First-principles data

crystal  symmetry  functional  ε1 at 633 nm  imaginary part of the dielectric function at 633 nm
VWMn4  F-43m  DFT-r2SCAN  6.1  33
SrCu₂In  R3̄m, no. 166  DFT-r2SCAN  -7.8  6.4
MgCu₉Sb₂  R3̄m, no. 166  DFT-r2SCAN  -17  19
HgCd₂  I4/mmm, no. 139  DFT-r2SCAN  -25  22